Sr4Rh2Au2CN (I4/mmm) | SCAN (remark: doubtful: it includes the strain energy of another functional's geometry) | energy of formation: -0.67 eV per atom
epsilon-In<sub>2</sub>S<sub>3</sub>(11-20), 13.1-Å-thick slab | optPBE-vdW | calculated smallest direct gap: 0.301 eV [lab value: bulk In2S3 (β, I41/amd): smallest direct gap 2.0 eV (300 K, optical)]
InAl<sub>8</sub> (I4/mmm), neutral indium on the aluminum site (next to 10 Al and 2 In), cell size N<sub>atoms</sub> = 27 | HSE06 (remark: doubtful) | density of states within about 0.4 eV of the Fermi level: 0.394 states/eV per atom
NbMo<sub>2</sub>Se<sub>6</sub> (Cm), nanosheet, 1-layer-thick film | HSEsol | density of states within about 0.2 eV of the Fermi level: 0.347 states/eV per atom
Ba<sub>3</sub>Sr<sub>3</sub>TiO<sub>8</sub> (C2/m) | r2SCAN | energy of formation: -2.99 eV per atom
ZnNbF<sub>6</sub> (P312) | PBEsol | density of states within about 0.4 eV of the Fermi level: 0.966 states/eV per atom
Fe4Rh5Cu (P4/mmm) | PET-OMat-S (machine-learned potential) (remark: without LO-TO splitting) | top optical phonon: 242 cm⁻¹
Ta<sub>4</sub>Mn(110) (I4/m), 10.2-Å-thick slab | MGGAC | work function: 4.24 eV
MgSO<sub>4</sub>(110) (I4<sub>1</sub>/amd), 11.6-Å-thick slab | HISS (remark: doubtful: it includes the strain energy of another functional's geometry) | surface energy: 0.46 J/m²
beta-Nb<sub>2</sub>C, silver at the niobium position, site fraction 1/18 | PET-MAD-S 1.6 (machine-learned potential) | substitution energy: 3.06 eV
Ru<sub>5</sub>Rh(10-10) (R32), 6.7-Å-thick slab | PET-OMat-S (machine-learned potential) | surface energy: 3.14 J/m²
La3Sn4Bi (I4/mcm) | PBEsol | density of states within about 0.4 eV of the Fermi level: 0.591 states/eV per atom